First-principles data

LiTaSe3 (R3c) / GGA-PBEsol / bulk modulus: 52 GPa
Ti6Ga2O (Fm-3m) / r²SCAN / bulk modulus: 146 GPa
ordered Ti2Mo0.5W0.5Al3 (C2/m) / PET-OMat-S (machine-learned potential) / bulk modulus: 132 GPa
LiPbP (P4/nmm) / PET-OMAD-S+D3(BJ) (machine-learned potential) / bulk modulus: 55 GPa